DFT results

[PBEsol ΔSCF on HSE06 geometries] amorphous HfO2 on amorphous InGa3Zn2O8, Hf atom (bonded to 6 O at 2.01 to 2.31 Å and 2 F at 2.24 to 2.52 Å; bonded to the added F; 0.2 Å into the amorphous HfO2 from the interface) at an O vacancy with added 2 F (charge 0; 1.4 Å into the amorphous HfO2 from the interface) in a stack (remark: atoms' shifts narrowly missed their lab check; one small model of the interface; includes a wider rearrangement of the stack; the frozen core made Hf's shifts 21% too large in test molecules): EB − ⟨EB⟩ for Hf 4f (average taken inside the amorphous HfO₂ without the defect) = -0.20 eV, initial-state part of ΔEB(Hf 4f) w.r.t. the mean EB of interior sites in amorphous HfO₂ with the defect absent = -0.24 eV, Hf 4f final-state shift, referenced to the mean peak position in the interior of the pristine amorphous HfO₂ = 0.04 eV
[RPBE on rescaled r2SCAN geometries] MoP (molybdenum monophosphide) (P6̄m2), suspended (112̄0)-oriented film, 1.13 nm in thickness,, slab of 7 atomic layers, ordered N adlayer (5.6 atoms/nm²) on the top surface, 300 K, transport along [0001] (remark: not checked against measurements; functionals differ widely on its moments; for the clean film: very sensitive to the Fermi level): ballistic conductance normalised by that of the bare film for the same transport direction = 1.11
[r2SCAN+rVV10//rev-vdW-DF2] WOF4 adsorbed on Si-terminated tetragonal WSi2(112) precovered with 5.6 I per nm², 1.24 nm² cell (remark: the same calculation in rev-vdW-DF2 missed its lab check on clean surfaces; the surface itself rearranges; the layer has a lower arrangement that the search missed; may include a further rebuilding of the surface): ΔE_ads (negative for stable adsorption) = -0.55 eV
[hybrid DFT (HSE06)] ZrSiO₄ (zirconium(IV) silicate) (I4₁/amd), (Y_Zr + La_Zr) complex, charge 0, spin 1, about C1 symmetry, nucleus: O with 1 Si at 1.65 Å and 2 Zr at 2.18 to 2.30 Å, 2.27 Å from the atom with the most spin (remark: the defect's images may have set the spin's place): ¹⁷O Fermi contact term = -25.4 MHz, axial component of the ¹⁷O hyperfine tensor, (A∥ − A_iso)/2 = -25.5 MHz, ¹⁷O quadrupolar coupling constant CQ = 3.70 MHz, nuclear quadrupole coupling asymmetry η = 0.82, net spin within the atom's Voronoi cell = 0.304 electrons, local s-channel spin population (PAW-sphere projection) = 0.008 electrons